Computed values

monoclinic Na5Hf2F13 (C2/m) / r²SCAN / density ρ 4.55 g/cc / energy relative to competing phases -14 meV/atom / atomisation energy per atom 5.08 eV/atom